Calculated properties

Pd3CuIn2 (P4/mmm) / DFT-r2SCAN / nearest neighbours (Pd–Cu) 2.68 Å / nearest neighbours (Pd–In) 2.75 Å
AgCuS (Fddd) / DFT-r2SCAN / nearest neighbours (Cu–S) 2.15 Å / nearest neighbours (Ag–S) 2.64 Å
ScTiFe2 (P4/mmm) / DFT-r2SCAN / nearest neighbours (Ti–Fe) 2.60 Å / nearest neighbours (Sc–Fe) 2.84 Å
Sc6Rh5Ir (Cmmm) / DFT-r2SCAN / nearest neighbours (Sc–Ir) 2.78 Å / nearest neighbours (Sc–Rh) 2.78 Å
YHfCu2Sn2 (P-3m1) / DFT-r2SCAN / nearest neighbours (Cu–Sn) 2.62 Å / nearest neighbours (Hf–Cu) 2.82 Å / nearest neighbours (Y–Sn) 3.14 Å
BaYb2CuO5 (Pnma) / r2SCAN+U / nearest neighbours (Cu–O) 1.97 Å / nearest neighbours (Yb–O) 2.24 Å / nearest neighbours (Ba–O) 2.61 Å
Ca2Pt3AuSi4 (P-4m2) / DFT-r2SCAN / nearest neighbours (Pt–Si) 2.40 Å / nearest neighbours (Au–Si) 2.51 Å / nearest neighbours (Ca–Si) 3.22 Å
Rh5PtAl6 (Cmmm) / DFT-r2SCAN / nearest neighbours (Rh–Al) 2.56 Å / nearest neighbours (Pt–Al) 2.62 Å
TlBr2F (C2/m) / r2SCAN+rVV10 / nearest neighbours (Tl–F) 2.23 Å / nearest neighbours (Tl–Br) 2.72 Å
Sc3Zr3FeSb2 (P-62m) / DFT-r2SCAN / nearest neighbours (Sc–Fe) 2.65 Å / nearest neighbours (Sc–Sb) 2.97 Å / nearest neighbours (Zr–Sb) 3.03 Å
Li2MnNpO6 (P1) / r2SCAN+U / nearest neighbours (Np–O) 1.89 Å / nearest neighbours (Mn–O) 1.90 Å / nearest neighbours (Li–O) 1.95 Å
Y3Pt2Au (P4/mmm) / DFT-r2SCAN / nearest neighbours (Y–Pt) 3.01 Å / nearest neighbours (Y–Au) 3.10 Å
W6PCl17 (C2) / r2SCAN+U+rVV10 / nearest neighbours (W–Cl) 2.31 Å / nearest neighbours (W–P) 2.50 Å
Ca3Al2TiO8 (P21) / DFT-r2SCAN / nearest neighbours (Al–O) 1.74 Å / nearest neighbours (Ti–O) 1.85 Å / nearest neighbours (Ca–O) 2.27 Å
K2H2P2O6·H2O (P21/c) / DFT-r2SCAN / nearest neighbours (H–O) 0.97 Å / nearest neighbours (P–O) 1.50 Å / nearest neighbours (K–O) 2.72 Å
La2Ir3PdSb4 (P-4m2) / DFT-r2SCAN / nearest neighbours (Ir–Sb) 2.60 Å / nearest neighbours (Pd–Sb) 2.68 Å / nearest neighbours (La–Ir) 3.45 Å
LaMg2SnN (P4/mmm) / DFT-r2SCAN / nearest neighbours (Mg–N) 2.28 Å / nearest neighbours (La–N) 2.49 Å / nearest neighbours (La–Sn) 3.22 Å
CsBaPO4 (Pnma) / DFT-r2SCAN / nearest neighbours (P–O) 1.55 Å / nearest neighbours (Ba–O) 2.67 Å / nearest neighbours (Cs–O) 2.96 Å
DyNiAl4 (Cmcm) / DFT-r2SCAN / nearest neighbours (Ni–Al) 2.29 Å / nearest neighbours (Al–Al) 2.59 Å / nearest neighbours (Dy–Al) 2.99 Å
Sr2CuReO6 (C2/m) / DFT-r2SCAN / nearest neighbours (Re–O) 1.89 Å / nearest neighbours (Cu–O) 2.13 Å / nearest neighbours (Sr–O) 2.47 Å
ScCu2Al2 (I4/mmm) / DFT-r2SCAN / nearest neighbours (Cu–Al) 2.32 Å / nearest neighbours (Sc–Al) 3.03 Å
CuOsF6 (P-31c) / r2SCAN+U / nearest neighbours (Os–F) 1.91 Å / nearest neighbours (Cu–F) 2.14 Å
Pd4SbAs (Cmc2_1) / DFT-r2SCAN / nearest neighbours (Pd–As) 2.54 Å / nearest neighbours (Pd–Sb) 2.62 Å
HfBi (Cmcm) / DFT-r2SCAN / nearest neighbours (Hf–Bi) 2.89 Å
Cr2FeN (Cmcm) / DFT-r2SCAN / nearest neighbours (Cr–N) 1.97 Å / nearest neighbours (Cr–Fe) 2.59 Å
Cs2CaCdCl6 (Fm-3m) / r2SCAN+rVV10 / nearest neighbours (Cd–Cl) 2.61 Å / nearest neighbours (Ca–Cl) 2.68 Å / nearest neighbours (Cs–Cl) 3.74 Å
In3Ga3Sn (R-3) / DFT-r2SCAN / nearest neighbours (Ga–Ga) 2.71 Å / nearest neighbours (In–Ga) 2.90 Å / nearest neighbours (Ga–Sn) 2.94 Å
Hf2ZrS (Cmcm) / DFT-r2SCAN / nearest neighbours (Hf–S) 2.64 Å / nearest neighbours (Zr–S) 2.80 Å
Cs2Mg2W3O12 (P213) / DFT-r2SCAN / nearest neighbours (W–O) 1.77 Å / nearest neighbours (Mg–O) 2.07 Å / nearest neighbours (Cs–O) 3.14 Å
Zr8Ni3Ag (P4/mmm) / DFT-r2SCAN / nearest neighbours (Zr–Ni) 2.78 Å / nearest neighbours (Zr–Ag) 3.03 Å
RbNpSeS (R3m) / r2SCAN+rVV10 / nearest neighbours (Np–S) 2.85 Å / nearest neighbours (Np–Se) 2.95 Å / nearest neighbours (Rb–S) 3.35 Å
LiTiSi2O6 pyroxene / r2SCAN+U / nearest neighbours (Si–O) 1.60 Å / nearest neighbours (Ti–O) 1.97 Å / nearest neighbours (Li–O) 2.02 Å